Computed values

HSE06@PBE predicts that HZn2PO5 (P-1) has a calculated band gap of 5.4 eV.